DFT results

DFT-r2SCAN predicts that defect chalcopyrite HgAl2Se4 has a Raman shift of the strongest line of 133 cm⁻¹, a percentage of the total Raman spectral area in the strongest line of 55, a scattering efficiency of the strongest Raman-active phonon of 2200 ×10⁻⁹ per cm per sr, a Raman efficiency summed over all modes of 4100 ×10⁻⁹ per cm per sr and an average electronic permittivity εel of 6.36.